| Crystal | Symmetry | Method | Result |
|---|---|---|---|
| C8H14N4S | P-1 | r2SCAN+rVV10 | mean Bader charge (C) 0.31 e; mean Bader charge (H) 0.07 e; mean Bader charge (N) -0.85 e; mean Bader charge (S) -0.06 e |
| AcBiO4 | P21/c | r2SCAN meta-GGA | electrons per atom (filled shells, Bi 6s) 1.0; band centre from the valence band top (filled shells, Bi 6s) -8.43 eV; electrons per atom (filled shells, Bi 6p) 1.1; band centre from the valence band top (filled shells, Bi 6p) -3.63 eV; electrons per atom (filled shells, Ac 6d) 1.0; band centre from the valence band top (filled shells, Ac 6d) -1.98 eV |